DFT results

| crystal | symmetry | system | method | remark | result |
|---|---|---|---|---|---|
| rhombohedral Ni3Se2 | R32 | r2SCAN structure | HSE06 + Boltzmann transport with a constant mean free path | the same calculation in r2SCAN missed its lab check | ordinary weak-field Hall coefficient at 295 K (negative if electron-like) (field along a) -1.46 ×10⁻¹⁰ m³/C; ordinary weak-field Hall coefficient at 295 K (negative if electron-like) (field along c) -1.65 ×10⁻¹⁰ m³/C; ordinary weak-field Hall coefficient at 295 K (negative if electron-like) (averaged over directions) -1.52 ×10⁻¹⁰ m³/C |
| La_i in a-SiN:H ([H] = 20 at.%) | - | net charge 0, mean of per-cell minimum-energy sites | r2SCAN+rVV10 on r2SCAN geometries | not checked against measurements; the glass is a bond-switching model; charge or spin leaves the guest in some cells; the guest binds to a flaw of the glass in some cells | solution energy (against bulk La) -2.51 eV; solution energy (against a free La atom) -6.73 eV |
| α-quartz silicon dioxide | - | Mg at the Si position | DFT (r2SCAN) | this charge state isn't settled | distance from the Mg atom to its nearest neighbour, O (charge +3) 1.92 Å; displacement of the Mg atom from the lattice site (charge +3) 2.28 Å; distance from the Mg atom to its nearest neighbour, O (charge -1) 1.84 Å; displacement of the Mg atom from the lattice site (charge -1) 0.36 Å; distance from the Mg atom to its nearest neighbour, O (charge -2) 1.89 Å; displacement of the Mg atom from the lattice site (charge -2) 0.19 Å |
| otherwise H-terminated Si(001)-(2×1) | - | reaction Ge2H6(g) → GeH3* + GeH3* (dissociative adsorption; GeH3 goes to the Si atom and GeH3 to the As atom) at the two atoms of one dimer (bare Si and bare As), 2.36 nm² supercell | RPBE//r2SCAN+rVV10 | r2SCAN+rVV10 missed its lab check on barriers | activation barrier (from the adsorbed state) 0.50 eV; transition-state energy (relative to the separated reactants) 0.87 eV; reverse barrier 0.66 eV; overall barrier (largest rise from any state to a later one) 0.87 eV |
| third transition state in the aqueous cleavage of the Si-Si bond of SiH(OH)-Si on an edge of a ten-atom cage cut from silicon and capped with H, as on a (100) face (a cluster model of silicon) by HF | - | 3 further explicit waters, etchant at 1 mol/L, associative path; at this point: 2 H transfers | ωB97M-V/SMD//B3LYP-D4 | - | intrinsic atomic orbital charge on the central Si 1.30 e; intrinsic atomic orbital charge on the leaving Si -0.21 e |
| indium-doped Hf₀.₅Zr₀.₅O₂ in the polar Pca2_1 phase, In on 18.8% of cation sites with compensating V_O on 4.69% of O sites | - | fully relaxed, one Hf₁₃Zr₁₃In₆O₆₁ special quasirandom structure (SQS), single-domain, x_1 along the long axis and x_3 along P, with P referenced to fluorite | DFT-PBEsol | not checked against measurements; the polar phase is strongly distorted; a more distorted form of the stress-free polar phase is lower | elastic constant C11 333 GPa; elastic constant C22 368 GPa; elastic constant C33 351 GPa; elastic constant C23 127 GPa; elastic constant C13 106 GPa; elastic constant C12 134 GPa |
| elementary step SiF₂I₂* → SiF₂I* + I* on the Si-terminated (011) surface of MnP-type RhSi (axes b < a < c) | - | - | harmonic transition-state theory on rev-vdW-DF2 | this method missed its lab check on barriers | log10 of the forward rate constant in s⁻¹ (200 °C) 11.9; log10 of the forward rate constant in s⁻¹ (300 °C) 12.1; log10 of the forward rate constant in s⁻¹ (400 °C) 12.2; log10 of the backward rate constant in s⁻¹ (300 °C, per site at unit coverages) -1.4; log10 of the reaction probability per collision from the gas (300 °C) -0.1 |
| aluminium oxide (Al₂O₃) | R3̄c | corundum-type, [101̄1̄] tensile loading, remaining stresses kept at zero | DFT-PBEsol | - | true tensile stress (at 1% tensile strain) 3.43 GPa; true tensile stress (at 2.5% tensile strain) 8.08 GPa; true tensile stress (at 5% tensile strain) 14.3 GPa; true tensile stress (at 7.5% tensile strain) 18.4 GPa; true tensile stress (at 8.8% tensile strain) 19.5 GPa; true tensile stress (at 10% tensile strain) 20.0 GPa |
| Si-Br bond breaking on halogen-etched silicon with H2O as the attacking species (SiH₂(SiH₃)-Br cluster, aq.) | - | associative reaction in pure water with 3 more waters included explicitly | ωB97M-V/SMD//B3LYP-D4 | this method missed its lab check; rough, as its top isn't a saddle | gas-phase electronic part of the Gibbs energy barrier at 25 °C -17.8 kJ/mol; continuum solvation part of the Gibbs energy barrier at 25 °C 0.8 kJ/mol; zero-point part of the Gibbs energy barrier at 25 °C 3.1 kJ/mol; thermal enthalpy part of the Gibbs energy barrier at 25 °C 2.9 kJ/mol; entropic (-TΔS) part of the Gibbs energy barrier at 25 °C 35.5 kJ/mol |
| Y–Ce co-doped polar o-phase Hf₀.₅Zr₀.₅O₂ (Pca2_1) with Y on 6.25% and Ce on 3.12% of cation sites, compensated by vacancies on 1.56% of O sites | - | σ = 0, single SQS configuration, Zr₁₅Hf₁₄Y₂CeO₆₃ | DFT (r2SCAN) | - | lattice constant a 5.284 Å; lattice constant b 5.080 Å; lattice constant c 5.119 Å |
| W vacancy (V_W) in amorphous W₂N | - | averaged over the different sites | PBEsol on r2SCAN geometries | not checked against measurements; a learned potential made the glass; sites were chosen for an easy hop of the host's atom | barrier for a neighbouring W atom to hop in 1.58 eV |
| Mo((CH3)3CN)2Cl adsorbed on Mo(110) | - | - | rev-vdW-DF2 | some starts fell apart, so it may be short-lived | net Bader charge on the adsorbate -1.50 e; work function change on adsorption (one adsorbate per 1.75 nm²) -0.97 eV; highest harmonic wavenumber of the adsorbate 3015 cm-1 |
| copper dialuminide (CuAl₂) | I4/mcm | (001) surface plane, outer planes as cut: Cu2/Al4/Cu2/Al4 at depths of 0.0/1.2/2.4/3.7 Å, axes: 6.0 × 6.0 × 4.9 Å | r2SCAN+rVV10//rev-vdW-DF2 | not checked against measurements; in this method the crystal is unstable against its neighbouring phases | surface energy (at mid-range chemical potentials) 2.2 J/m2 |
| AlN(0001) covered by 3/4 ML OH + 1/4 ML H₂O at Al atop sites | - | band of the rock of OH2 bonded to Al (3 modes per cell), 1.0 nm² surface cell | r2SCAN+rVV10 | the slab has an unscreened polarization field; noisy force constants | harmonic wavenumber of the band's lowest mode 1121 cm-1; harmonic wavenumber of the band's highest mode 1157 cm-1 |
| hydroxylated wurtzite ZnO(0001), with 5.6 bridging OH per nm² | - | etch step *Zn + *OH + HF(g) → *Zn-F + H2O(g) (HF turning OH into H2O), 1.08 nm² cell | HSE06-D3(BJ)//r2SCAN+rVV10 | not checked against measurements; the polar slab has an unscreened field; the product is barely a minimum | reaction energy (from the separated reactants to the adsorbed products, before desorption) -1.16 eV; desorption energy of the gaseous product 0.76 eV |
| gaseous Ru(tBu-dad) | - | name: (1,4-di-tert-butyl-1,4-diazabutadiene)ruthenium | r2SCAN-D4//ωB97X-D3(BJ) | the singlet is spin-contaminated, so the true gap may differ much; a ground state's spin is unsure | electronic energy of the singlet relative to the triplet -0.09 eV |
| dissociation of adsorbed SiBrN(CH₃)₂ into SiN(CH₃)₂* and Br* on Si-terminated t-MoSi₂(112) (tetragonal) | - | - | harmonic transition-state theory on r2SCAN+rVV10//rev-vdW-DF2 | the same calculation in rev-vdW-DF2 missed its lab check on barriers | log10 of the forward rate constant in s⁻¹ (200 °C) 8.6; log10 of the forward rate constant in s⁻¹ (300 °C) 9.3; log10 of the forward rate constant in s⁻¹ (400 °C) 9.7; log10 of the backward rate constant in s⁻¹ (300 °C, per site at unit coverages) 8.7 |
| pristine m-HfO₂(001) | - | ordered monolayer of the phosphonic acid C2H7O3P (R-PO(OH)2 → RPO3H* + H*, R = ethyl, H* on a surface anion), grafting density 3.79 molecules/nm², 1 per simulation cell | BEEF-vdW on rev-vdW-DF2 geometries | this kind of calculation missed its lab check; such changes were mostly too negative | change in work function on coating (the step in the vacuum level, with no band bending) -1.57 eV |
| wurtzite GaN with Mg on 25% of the cation sites and Hf on 25% of the cation sites | - | stress-free, one quasi-random Ga24Mg12Hf12N48 cell | DFT (LDA) | the same calculation in r2SCAN+rVV10 missed its lab check | optical permittivity perpendicular to c 6.02; optical permittivity along c 6.28 |
| gaseous InF3⁺ | - | doublet, cation of: indium trifluoride | ωB97X-D3(BJ) | - | zero-point energy 0.132 eV |
| polar orthorhombic (Pca21) Hf₀.₅Zr₀.₅O₂ with Ti on 6.25% of the cation sites | - | (001) film, +2% biaxial strain, Hf₁₅Zr₁₅Ti₂O₆₄ SQS cell, homogeneous polarization switching with polar and spacer layers interchanged | r2SCAN+rVV10 | not checked against measurements; the path passes a structure below both polar states | switching barrier 8.0 meV per formula unit |
| adsorbate-free Al(111) | - | surface Al atom (bonded to 9 Al, and to Hf of the adsorbate; 0.1 Å below the adsorbate-free surface's top heavy atom; one of 3 alike) beside the adsorbed product of the step Hf(NMe2)4 → Hf(NMe2)3* + NMe2*, at a coverage of 0.91/nm² | r2SCAN ΔSCF on r2SCAN+rVV10 geometries | its lab check passed, but had no case like this; the product may have lower forms | core-level Al 2p3/2 binding energy (from the Fermi level, calibrated to one measured line) 72.37 eV; core-level Al 2p3/2 binding-energy shift (relative to the substrate's own line) -0.28 eV; initial-state part of the Al 2p3/2 shift (relative to the substrate's own line) -0.27 eV; final-state (screening) part of the Al 2p3/2 shift (relative to the substrate's own line) -0.01 eV |
| one Al atom on free-standing graphene with a six-atom hole (one ring) | - | - | r2SCAN+rVV10 | this method missed its lab check | binding energy (at its deepest site, against the free atom, positive if bound) 6.48 eV; energy relative to bulk Al (at its deepest site) -2.75 eV; energy relative to an adatom on the pristine sheet (at its deepest site) -5.41 eV |
| slab model of the monoclinic ZrO₂ (111) surface (P21/c, free-standing, 5 cation layers) | - | surface cell: 2 × 1, adsorbates: none | r2SCAN+rVV10 | the same calculation in HSE06 missed its lab check; the k-mesh can miss a band edge | ionisation energy (from the bulk band edge, mean of both faces) 7.21 eV |
| metallic rhodium (Rh) | Fm3̄m | unsupported (100) film with a thickness of 1.14 nm, made, 6 atomic layers thick, top surface covered by an ordered fluorine overlayer at 6.9 atoms nm⁻², T = 300 K, current ∥ [011], from atomic-sphere projections | DFT (r2SCAN) | - | share of the ballistic conductance (layer 6 from the top) 18.0 % |
| cobalt metal (Co) | P6₃/mmc | (0001) cleavage with Be replacing Co atoms at the fracture plane, Be coverage 4.78 atoms nm⁻² or 1 per 4 primitive 1×1 cells, no net cell charge, cleavage through a 1.98 Å interlayer gap | DFT-PBEsol | - | traction (at a rigid opening of 0.25 Å) 27.5 GPa; traction (at a rigid opening of 0.45 Å) 34.8 GPa; traction (at a rigid opening of 0.55 Å) 35.5 GPa; traction (at a rigid opening of 0.65 Å) 35.0 GPa; traction (at a rigid opening of 0.9 Å) 30.0 GPa; traction (at a rigid opening of 1.4 Å) 18.0 GPa |
| the aqueous cleavage of the Si-C bond of SiF3-CH3 (a cluster model of a low-k organosilicate) by water | - | no further explicit waters, etchant at 1 mol/L, direct path with no adduct | PBE0-D3(BJ)/SMD//B3LYP-D4 | this method missed its lab check; the change with temperature is unreliable | log10 of the Eyring rate per bond in s⁻¹ (80 °C, in pure water) -15.6; log10 of the Eyring rate per bond in s⁻¹ (160 °C, in pure water) -11.2 |
| H_i in a melt-quenched a-InGaZnO₄ model, dT/dt = -270 K/ps during the quench | - | - | DFT (r2SCAN) | a learned potential made the glass; not checked against measurements; leaves out levels buried in the valence band; some of its traps are shallow in r2SCAN, and may ionise in a larger cell | standard deviation over sites of the filled Kohn-Sham defect level (charge -1, as a hydroxyl beside two trapped electrons) 0.34 eV |
| breaking of the Si–N linkage by the HF₂⁻ ion in water for hydrogen-rich nitride or polysilazane modeled as the SiH(NH₂)₂-NHSiH₃ cluster | - | 3 additional explicit water molecules, 1 M etchant, associative mechanism | LC-ωPBE-D3(BJ)/SMD//B3LYP-D4 | this method missed its lab check; the change with temperature is unreliable; probably overstates the barrier, as another protonated group would leave first; ωB97M-V's Si-N barriers are far below those from measured etch rates | log10 of the Eyring rate per bond in s⁻¹ (80 °C, 1 mol/L of etchant) 2.1 |
| adsorbed NH₃ on bare Pt(111) | - | non-dissociative adsorption, θ = 0.94 nm⁻² | rev-vdW-DF2 | the same calculation in r2SCAN+rVV10 missed its lab check | adsorption energy (negative if bound) -1.16 eV |
| AlCu₃ | Pmmn | Al-rich by 0.2 at.%, lattice parameter a smaller than b | r2SCAN + dilute-defect thermodynamics | this method missed its lab check on diffusion in compounds; a lower path may exist | effective activation energy at 300 °C of diffusion by the Al antisite-vacancy pair, formation plus migration (along c) 1.81 eV; effective activation energy at 300 °C of diffusion by the Cu antisite-vacancy pair, formation plus migration (along c) 3.34 eV; effective activation energy at 300 °C of diffusion by the divacancy, formation plus migration (along c) 3.58 eV |
| Si(111) with a monolayer of H (one on each outermost Si atom) | - | etch step (*Si)SiHCl2 + HF(g) → *SiH + SiHCl2F(g) (HF breaking the last Si-Si back bond), cell area 1.15 nm² | HSE06-D3(BJ)//r2SCAN+rVV10 | r2SCAN+rVV10 missed its lab check on barriers | activation barrier (from the adsorbed state) 1.66 eV; transition-state energy (relative to the separated reactants) 1.47 eV; reverse barrier (from the adsorbed products) 2.53 eV |